Within AM05, ZnSr₂SbP (Ima2) (remark: doubtful: it includes the strain energy of another functional's geometry) is found to have an energy of mixing from Sr2ZnSb2 and Sr2ZnP2 in the Ibam structure of 38.36 meV/atom.